First-principles data

We ran r2SCAN+rVV10 on 3/4-ML F-covered GaN(0001) (ML = one F per top Ga) after uptake of 5.7 HF per nm² (1.05 nm² slab cell) (remark: a rebuilt layer, which a real surface needn't reach; from a provisional projection; the polar slab has an unscreened field) and found that its average ICOHP of the H-N bonds for added H coordinated to 1 N is -8.88 eV and its average H–N ICOBI of added H atoms coordinated to 1 N is 0.82.